With r²SCAN, we obtain for an O vacancy with extra F near the Si(001)/SiO2 interface, model 3 (depth in a-SiO2 = 1.8 Å, relative to interface 1) (remark: one site in one model; not checked against measurements) a F dissociation energy to an interstitial site 5.2 Å into a-SiO2, EF at the Si VBM (positive if bound) of 2.10 eV and an Eb,F (positive if bound) w.r.t. interstitial F 5.2 Å into amorphous SiO2 at mid-gap EF of Si of 1.34 eV.